Calculated properties

Q: What does MACE-MPA-0 (machine-learned potential) give for In2WB2 (Imm2)?
A: The volume is 15.2 Å³ per atom.

Task: estimate the PBE+U result for Fe2Na6O5 (P4_2/mnm).
Answer: volume 16.0 Å³ per atom

Q: What does MACE-MPA-0 (machine-learned potential) give for Hf4Ti4Si5 (Cmmm) (+1.5% biaxial strain in the (001) plane) (remark: doubtful: it relaxed to a cell whose proportions differ from the given one's by over 8%)?
A: The volume is 18.4 Å³ per atom.

Task: estimate the GFN1-xTB (tight binding) result for Ti3NbO8 (P2/m).
Answer: volume 9.5 Å³ per atom